Compound	System	Method	Result
intermediate in the aqueous cleavage of the Si-F bond of Si(OH)3-F by OH⁻	4 further explicit waters, etchant at 1 mol/L, associative path; at this point: adduct	B3LYP-D4/C-PCM	r(Si–F_leaving) 1.767 Å
gas-phase insertion pathway from SiF4 + SiF2 to SiF3SiF3	-	ωB97X-D3(BJ)	silicon–fluorine distance across the broken bond in the product 3.23 Å; MBO of the broken Si–F bond in the product 0.00; Si-Si distance (new bond in the product) 2.32 Å; Si-Si Mayer bond order (new bond in the product) 0.91; interatomic distance R(Si-F) of the newly created bond in the product 1.58 Å; Si-F Mayer BO (bond formed, product) 1.18
reaction of HfF4 with Si2Cl6 to form Hf(SiCl3)F3 and SiCl3F in the gas phase	-	ωB97X-D3(BJ)	d(Si–F) of the new bond in the second product 1.58 Å; Si–F Mayer bond order in the second product (new bond) 1.18; Hirshfeld (stockholder) charge on the second product's Si atom 0.42 e
the reactant complex of the gas-phase ligand exchange IrH2F4 + SiH4 → IrH3F3 + SiH3F	doublet	ωB97X-D3(BJ)	separation of the silicon and fluorine atoms between which the reaction forms a bond 1.75 Å; Mayer bond order of the Si–F bond formed in the reaction 0.68
second transition state in the aqueous cleavage of the Si-F bond of Si(OH)3-F by water	4 further explicit waters, in pure water, associative path; at this point: H transfer	B3LYP-D4/C-PCM	r(Si–F_leaving) 1.728 Å; imaginary-mode frequency νi (magnitude) 498 cm-1
saddle point for the gas-phase SiCl3F + HCl → SiCl4 + HF protonolysis reaction	on the S = 0 spin surface	ωB97X-D3(BJ)	interatomic distance R(Si-F) of the cleaving bond 1.81 Å; breaking-bond Si-F MBO 0.73; interatomic distance R(H-Cl) of the cleaving bond 1.45 Å; breaking-bond H-Cl MBO 0.61; r(Si–Cl) for the bond being formed 2.36 Å; forming-bond Si-Cl Mayer BO 0.68